Calculated properties

* SO$_{3}$ (P$\bar{4}$2$_{1}$c), at 3 GPa: N12 average electron effective mass 0.86 m_0
* Al$_{2}$TeSe, atomically thin sheet: DFT (r2SCAN) in-plane ⟨Y$_{2D}$⟩ 68.14 N/m